Simulation summary

Compound  Space group  Case  Theory  Remark  Result
nickel subsulfide (Ni3S2)  -  thin film exposing the (10-11) face, approximately 12 Å thick  AM05  -  density of states within about 0.2 eV of the Fermi level 0.503 states/eV per atom
IrCoHfSi2  Cmme, orthorhombic  (110) surface plane, slab thickness = 4.8 Å  DFT-PBEsol  -  density of states within about 0.2 eV of the Fermi level 0.947 states/eV per atom; largest spin moment on one atom 0.000 μB
CoTiSi  P-62m, hexagonal  (10-10) surface plane, slab thickness = 15.5 Å  DFT-PBEsol  -  density of states within about 0.2 eV of the Fermi level 0.910 states/eV per atom
hexagonal molybdenum phosphide  -  (11-20) surface plane, slab thickness = 4.9 Å  DFT-PBEsol  -  density of states within about 0.2 eV of the Fermi level 0.401 states/eV per atom
fcc ruthenium  -  (111) surface plane, slab thickness = 19.6 Å  WC+SOC  -  density of states within about 0.2 eV of the Fermi level 1.193 states/eV per atom
TiSi  Cmmm  (100) surface, 10.9 Å film  BLYP  -  density of states within about 0.2 eV of the Fermi level 0.628 states/eV per atom
delta-Al3Ni2  P-3m1, trigonal  (0001) surface plane, slab thickness = 14.8 Å  DFT (LDA)  doubtful  density of states within about 0.2 eV of the Fermi level 0.245 states/eV per atom
sodium thallide (NaTl)  -  thin film exposing the (110) face, approximately 8 Å thick  DFT (LDA)  -  density of states within about 0.2 eV of the Fermi level 0.561 states/eV per atom